Calculated properties

r2SCAN predicts that orthorhombic Na5TlS4 (No. 31) has a ΔH_f of -1.05 eV per atom.
r²SCAN+U predicts that Sr3Co3O8 (P-3m1) has an average volume per atom of 13.5 Å^3/atom.
r²SCAN+rVV10 gives hexagonal Cs3Fe2Br9 (No. 194) a reaction energy for loss of bromine as a solid of 0.93 eV per Br atom and a first-step mass loss due to Br release of 13.0 %.
PBE predicts that monoclinic Sr2Mn2N3 (No. 15) has a D_calc of 4.40 g/cm^3, a ΔE vs. competing phases of 69 meV/atom and an atomisation energy per atom of 4.43 eV per atom.